[r²SCAN] α-alumina (R-3c), magnesium-on-aluminum substitution (MgAl), charge state -1, C3 symmetry: average distance between the defect Mg atom and 3 neighboring O atoms = 1.945 angstrom, total spin magnetic moment = 0 μB